crystal & symmetry & case & functional & remark & result \\
\hline
BN & F-43m & antiphase boundary with (112) as its boundary plane, average of two inequivalent boundaries & HSE06 on r2SCAN geometries & not checked against measurements; the two boundaries charge each other, so it depends on their spacing & fault energy per unit area 7962 mJ/m² \\
GeSi3 & P-4m2 & strontium-for-silicon substitution (Sr_Si), at the 2g position of the ordered alloy, a site surrounded by 2 Si and 2 Ge atoms at 2.38 Å on average & r2SCAN with HSE06 band edges & a further charge may be stable; this method missed its lab check & highest stable charge state 0.00 e \\
bare W(110) surface & - & (cyclopentadienyl)tris(dimethylamido)hafnium adsorbed on a full inhibitor layer of aniline (bound by aniline → C6H6N* + ½ H2; 2.0 per nm²), less one molecule per cell,, 1.48 nm² surface unit cell, gas-phase pressure of 10 Pa & transition-state theory on optB88-vdW//r2SCAN+rVV10 & not checked against measurements; with estimated vibrations & log10 of the equilibrium fractional coverage by the intact molecule at 250 °C, ignoring reactions -0.8 \\
ZnO & - & hafnium at an interstitial site (Hf_i), at the global minimum of its migration energy profile & PBEsol & not checked against measurements & minimum principal component of the elastic dipole tensor, charge state +4, Fermi level at the valence band maximum (positive for expansion) 21.9 eV; middle of the three eigenvalues of the elastic dipole P, charge state q = +4, Fermi level pinned at the VBM, P > 0 for expansion 30.8 eV; P_max(q = +4, EF = E_VBM), largest eigenvalue of the elastic dipole tensor (positive = expansion) 32.9 eV \\
reaction RhCp(CO)2* → RhCp(CO)* + CO* on Al/Rh-terminated RhAl(110) & - & - & rev-vdW-DF2 & this method missed its lab check & Ea from the adsorbed reactant 0.26 eV; energy of the activated complex relative to the reactant in the gas phase -2.38 eV \\
glassy Ga2O3 & - & Ga atom (bonded to 5 O at 1.85 to 2.02 Å), defect-free quenched configuration #3 & HSE06 on r2SCAN geometries & such values missed their lab check; a learned potential made the glass & C_Q (e²qQ/h) of ⁷¹Ga -20.4 MHz \\
copper at the coincidence-site-lattice interface between ruthenium (0001) and titanium (0001) & - & one solute per 1.01 nm² of interface, lattice-matched at 16:13 surface cells with a 13.9° twist, mismatch strain of 2.2% and 2.2% taken up by Ti & PBEsol & the same calculation in r2SCAN missed its lab check; an idealized interface, with no sites tried inside the Ti; the conductor would break within itself first & change in Griffith work of interfacial separation per solute atom (Rice-Wang, negative if embrittling), solute on the titanium fracture surface -0.19 eV \\
w-Al0.75Sc0.25N with 6.25% Ge and 2.08% compensating vacancies on the cation sublattice & - & no applied stress, one quasirandom Al32Sc12Ge3N48 supercell, single-domain homogeneous reversal by way of the h-BN-type structure & r2SCAN+rVV10 & - & mean anion displacement between the two polarization states, relative to the cations 1.086 Å; path-averaged Z* per anion -3.01 e \\
Sn_Se in free-standing monolayer 2H-MoSe2 & - & - & r2SCAN+rVV10 & a lower bound, as the guest's own compounds aren't counted; not checked against measurements & E_form (neutral, Mo-rich, α-Sn reservoir) 1.76 eV; E_form (neutral, Se-rich, α-Sn reservoir) 2.79 eV \\
CH3F adsorbed on Si-terminated NiSi2(111) & - & - & r2SCAN+rVV10//rev-vdW-DF2 & the same calculation in rev-vdW-DF2 missed its lab check on binding energies & G_ads (harmonic), 10 Pa, 200 °C 0.77 eV; G_ads (harmonic), 10 Pa, 300 °C 0.95 eV; G_ads (harmonic), 10 Pa, 400 °C 1.13 eV \\
gas-phase dissociative ionization e⁻ + Ir(CO)(PMe3) → Ir(PMe3) + CO⁺ + 2 e⁻ & - & - & r2SCAN-D4//ωB97X-D3(BJ) & not checked against measurements & reaction threshold energy from thermochemistry at 0 K 16.43 eV \\
the gas-phase dissociative electron attachment e⁻ + VO(OH)3 → V(OH)3 + O⁻ & - & - & r2SCAN-D4//ωB97X-D3(BJ) & not checked against measurements & reaction threshold energy from thermochemistry at 0 K 5.24 eV \\
bare Co(0001) surface & - & reaction [C4H9S]* + HfCl4 → Cl* + [C4H9S]HfCl3 at a full inhibitor layer of butanethiol (bound by BuSH → C4H9S* + ½ H2; 6.1 per nm²), 1.47 nm² surface unit cell, gas-phase pressure of 10 Pa & transition-state theory on optB88-vdW//r2SCAN+rVV10 & not checked against measurements; a higher saddle may lie on the way; an inhibitor lifts off the surface, over an unknown barrier; an unconfirmed saddle; with estimated vibrations & Arrhenius activation energy of the reaction from the adsorbed state at 250 °C 1.95 eV; log10(k/s⁻¹) from the adsorbed state at 250 °C -6.7; log10(k_−1/s⁻¹) for the reverse step at 250 °C 1.4; log10 of the reactive sticking probability at 250 °C -20.4 \\
pristine NiAl (110) facet & - & O atom (bonded to N, and to Al of the surface) of intact adsorbed Co(CO)3(NO), adsorption density 1.08 nm⁻² & PBEsol ΔSCF on r2SCAN+rVV10 geometries & not checked against measurements & O 1s CLS vs. N-bonded O in gas-phase Co(CO)3(NO) (WF of the adsorbate-free surface added) -5.04 eV \\
a 5-atom Ti cluster on Mo(110) & - & lowest form found, unreacted with the surface & PBEsol & the same calculation in r2SCAN+rVV10 missed its lab check & energy gain per atom on clustering of isolated adatoms (positive if clustering is favourable) 0.42 eV; single-atom removal energy, referenced to an isolated adatom on the surface 0.40 eV; E_form per atom (vs. bulk metal) -0.24 eV; binding energy per atom relative to free atoms (positive = bound) 6.07 eV; fragmentation energy, N → 3 + 2 atoms, both fragments adsorbed 0.75 eV \\
Pt & Fm-3m & (111) cleavage through a layer of substitutional Si on Pt sites, 3.72 Si atoms/nm² (1 per 4 primitive surface cells), charge-neutral supercell, cleaved between atomic layers 2.27 Å apart & RPBE on rescaled r2SCAN geometries & the same calculation in r2SCAN missed its lab check & segregation energy per Si atom from the bulk to the relaxed fracture surface (negative for an embrittler) -0.56 eV; relative change in relaxed cleavage energy compared with the pristine crystal -12.6 % \\
SiHCl* → SiH* + Cl* step on the Si-terminated IrSi(011) slab (axes b < a < c) & - & - & harmonic transition-state theory on RPBE//rev-vdW-DF2 & no saddle, as the path falls straight to the products & base-10 logarithm of the forward reaction rate constant in s⁻¹ at 200 °C 9.4; base-10 logarithm of the forward reaction rate constant in s⁻¹ at 300 °C 10.0; base-10 logarithm of the forward reaction rate constant in s⁻¹ at 400 °C 10.3; log10 of the reverse rate coefficient in s⁻¹ per surface site at 300 °C, for unit coverages of the reacting species 8.5 \\
H-passivated Si(001)-(2×1) with rebonded SB step edges & - & reaction GeH4(g) + H* → GeH3* + H2(g) (exchange with a surface group; the molecule's Ge atom gives one of its own H atoms to the leaving group, and takes the surface's) at a surface Si atom that is rebonded to a step, slab model with a 4.73 nm² lateral cell & rev-vdW-DF2//r2SCAN+rVV10 & not checked against measurements & activation energy with respect to the adsorbed reactant 1.90 eV; ΔETS with reactants at infinite separation as reference 1.69 eV; Ea,rev (from adsorbed products) 2.04 eV; energetic span of the reaction path, desorption included (largest rise from any state to a later one) 1.90 eV \\
gas-phase adduct of HfI4 with CH3OH preceding protonolysis to Hf(CH3O)I3 and HI & - & S = 0 & ωB97M-V//ωB97X-D3(BJ) & not checked against measurements & ΔH_298 with respect to the isolated reactants -78.6 kJ mol⁻¹ \\
otherwise clean 2×1-reconstructed Ge(001) under an in-plane strain of −3.0% & - & reaction Cl* + H* → HCl(g) (recombinative desorption) at the two atoms of one dimer (Ge-Cl and Ge-H), slab model with a 2.41 nm² lateral cell & transition-state theory on rev-vdW-DF2//r2SCAN+rVV10 & r2SCAN+rVV10 missed its lab check on barriers; the products lie above the transition state & decadic logarithm of the kinetic constant for passing over the barrier, k in s⁻¹, at 300 °C 1.4; decadic logarithm of the kinetic constant for passing over the barrier, k in s⁻¹, at 400 °C 3.1; decadic logarithm of the kinetic constant for passing over the barrier, k in s⁻¹, at 500 °C 4.4 \\
PdAl2 & Fm-3m & - & RPBE + Boltzmann transport with electron-phonon scattering & the same calculation in r2SCAN missed its lab check on Hall coefficients for a constant mean free path & low-field Hall coefficient R0 at T = 295 K 0.795 ×10⁻¹⁰ m³/C; phonon-limited Hall mobility μH at 295 K 12 cm²/(V s) \\
the gas-phase ion-pair formation e⁻ + W(CO)(NO) → W(NO)⁻ + CO⁺ + e⁻ & - & - & CCSD(T)//ωB97X-D3(BJ) & not checked against measurements; some of this molecule's thresholds have a large triples correction; spin-contaminated; a ground state's spin is unsure & reaction threshold energy from thermochemistry at 0 K 13.68 eV \\
the gas-phase reaction ZnH2 + HF → ZnHF + H2 & - & - & CCSD(T)//PBE0-D3(BJ) & not checked against measurements & molar enthalpy of reaction, Δ_rH_m, at 298 K -73.3 kJ mol⁻¹ \\
gaseous Ir(iPr-amd)⁻ & - & doublet, rearranged, anion of: (N,N'-diisopropylacetamidinato)iridium & B2GP-PLYP-D3(BJ)//ωB97X-D3(BJ) & a ground state's spin is unsure; spin-contaminated & electronic energy of the quartet relative to the doublet -0.05 eV \\